Simulation summary

Formula & Symmetry & Case & Method & Result \\
\hline
germanium(IV) sulfide(1 1 0) slab & I-42d, no. 122 & - & r2SCAN meta-GGA & surface formation energy 0.5 J/m2 \\
LiCuTe & F-43m & - & HSEsol & calculated band gap Eg 1.9 eV \\
BaSn2 & P-3m1 & (01-11) surface & r2SCAN meta-GGA & electron work function 3.7 eV \\
Mn2VO5 & C2/c & - & r²SCAN+U & largest altermagnetic band splitting 0.26 eV; average altermagnetic spin splitting 0.080 eV; energy of the lowest non-altermagnetic order relative to the lowest altermagnetic order 3.3 meV per magnetic atom \\
Mn2Fe3NiB3 & Fmmm, no. 69 & - & r2SCAN meta-GGA & bulk modulus B0 200 GPa \\
BiB2Se6 & P2/c, no. 13 & - & r²SCAN+rVV10 & magnetic moment per atom 0.0 Bohr magnetons per atom \\
CrNb9O7 & P4/mmm & double counting: following, bands: pbesol, kelvin: 600 & PBEsol+DMFT at 600 K, paramagnetic & gap in the paramagnetic DMFT spectral function 0.0 eV; m*/m_DFT from DMFT 1.21; electronic specific heat coefficient γ per formula unit from dynamical mean-field theory 18.6 mJ/(mol K²); largest long-time local moment (z component, paramagnetic DMFT) 0.50 Bohr magnetons; largest DMFT instantaneous local moment m_inst along the spin quantisation axis 1.94 Bohr magnetons \\
SrCoMnN2 & Pmmn, no. 59 & - & r2SCAN meta-GGA & calculated band gap Eg 0.0 eV \\
Zn3MnVN4 & P1 & - & r2SCAN meta-GGA & average volume per atom 12 Å^3/atom \\
Ca2SiO4 & P-3m1 & - & DD-r²SCANH & lowest direct band-to-band transition energy minus band gap in DD-r2SCANH 0.00 eV \\
Ta2RhZn & P4mm, no. 99 & - & r2SCAN meta-GGA & ΔHf -0.3 eV/atom \\
Mo2SbO6 & P4_2/mnm, no. 136 & - & r²SCAN+U & mass per unit volume 6.40 g/cm³; energy relative to competing phases -7 meV/atom \\
Ca2PdZrO6 & R3 & - & r2SCAN meta-GGA & magnetic moment per atom 0.0 Bohr magnetons per atom \\
FeZrF7 & P4/mbm & - & r²SCAN+U+rVV10 & mass per unit volume 3.95 g/cm³; energy relative to competing phases 96 meV/atom \\
MgSnSe & P3m1, no. 156 & - & r²SCAN+rVV10 & ΔHf -0.9 eV/atom \\
GaNbWO6 & P2_1/c, no. 14 & - & r2SCAN meta-GGA & mass per unit volume 7.44 g/cm³; energy relative to competing phases 60 meV/atom; E_coh 6.16 eV/atom \\
LaCo2AlO5 & Cmcm, no. 63 & - & r²SCAN+U & ΔHf -2.5 eV/atom \\
Ni2ZnAs2 & Pnnm, no. 58 & - & r²SCAN+rVV10 & ΔHf -0.2 eV/atom \\
Sr2LaGaS5 & Pnma & - & r2SCAN meta-GGA & calculated band gap Eg 3.0 eV \\
niobium dioxyfluoride & R-3m, no. 166 & - & r2SCAN meta-GGA & ε∞ (r2SCAN) 3.62 \\
Zn2Sc2O5 & Pnma & - & r2SCAN meta-GGA & magnetic moment per atom 0.0 Bohr magnetons per atom \\
PbMnZrO5 & C2/m, no. 12 & - & r²SCAN+U+rVV10 & average volume per atom 13 Å^3/atom \\
CeClF & P4_2/mmc, no. 131 & - & r²SCAN+U & magnetic moment per atom 0.0 Bohr magnetons per atom \\
Ag2NbSbO6 & C2, no. 5 & - & HSE06 hybrid DFT & calculated minimum direct energy gap 2.55 eV \\